Computed values

Calculations on a single vanadium impurity atom in Ru (ruthenium) with DFT-r2SCAN (remark: it replaces Ru) yield an enthalpy of solution from the pure element of -0.70 eV, a solution energy referenced to the solute chemical potential at saturation of 0.07 eV and a volume change of -0.4 Å³ per solute atom. With DFT-HSE06, we obtain for the Sc-La pair (Sc_{Zr}–La_{Zr}) in monoclinic zirconium dioxide [P21/c] (remark: the host may rearrange around La_Zr–Sc_Zr(+1); a lower state of La_Zr–Sc_Zr(+1) may be missing) a total magnetic moment in charge state +1 of 1 Bohr magnetons. With DFT-r2SCAN, we obtain for the (310) surface of Mg2NiIr5B2 [P4/mbm] (ending in Ni2Ir2B2 over Mg and, on the other side, ending in Mg over Mg and B) an average surface energy of 2.35 J/m² and an average isotropic surface stress (positive = tensile) of 1.7 N/m. Calculations on a chemically disordered alloy of HgxCd1−xTe (x = 0.629) [F-43m] with r2SCAN+rVV10 yield a formation energy per atom of -0.29 eV/atom. Calculations on Si hopping between interstitial positions in zinc-blende boron arsenide [F-43m] (q = 0) with DFT-HSE06 yield a 3D migration barrier of 1.90 eV. Calculations on the S-Be pair (S_{As}–Be_{Ga}) in CuAu-I ordered In0.5Ga0.5As (ordered alloy structure) with DFT-HSE06 yield a total magnetic moment in charge state 0 of 0 Bohr magnetons. With DFT-r2SCAN, we obtain for the Mo4GaTe4Se4(100) surface [F-43m] (outermost layer Te2Se2, subsurface 2 Mo) a surface energy γ of 0.32 J/m². Calculations on an Al substitutional on Zn in ZrCuSiAs-type ZnLaAsO with r2SCAN with HSE06 band edges yield an E(+/0) - E_VBM of 1.30 eV and an E_CBM - E(+/0) of 0.01 eV.